Calculated properties

Crystal & System & Method & Remark & Result \\
\hline
gaseous MgCl(OSiMe3)⁺ & doublet, cation of: chloro(trimethylsiloxo)magnesium & ωB97X-D3(BJ) & - & Mg-Cl internuclear distance 2.141 angstrom; Mg-O internuclear distance 1.838 angstrom; angle Cl-Mg-O 178 ° \\
the gas-phase dissociative electron attachment e⁻ + BH(OH)2 → B(OH)2 + H⁻ & - & ωB97M-V//ωB97X-D3(BJ) & not checked against measurements & thermodynamic threshold energy at 0 K 3.79 eV \\
beta-silicon nitride & Ge dopant on a N site, N site surrounded by 3 Si atoms averaging 1.73 Å away, m_tot(q = +3) = 0 μB, m_tot(q = +2) = 1 μB, q = +3 not in its ground-state configuration & r2SCAN & one charge is never the lowest (negative U); one vibration describes it poorly; one charge would lose its carrier to a band; such values missed their lab check & effective vibrational quantum ħΩ at charge +3 along the generalized coordinate Q between charge states +3 and +2 35 meV; Huang–Rhys factor in charge state +2, starting from the geometry of charge state +3 40; effective vibrational quantum ħΩ at charge +2 along the generalized coordinate Q between charge states +3 and +2 38 meV; full width at half maximum of the emission band at 0 K for electron capture at charge +3 0.47 eV \\
interstitial O in amorphous InGaZnO4 (cooled at 3 K/ps) & at a site where it rests at charge 0 as a peroxide ion, with O bonded to Ga at 1.92 Å, In at 2.22 Å, and O bonded to Ga at 1.94 Å, In at 2.14 Å & HSE06 (relaxed in HSE06) & a learned potential made the glass; not checked against measurements, and a related check on crystals missed; one site in one model & effective U parameter (correlation energy) -0.60 eV \\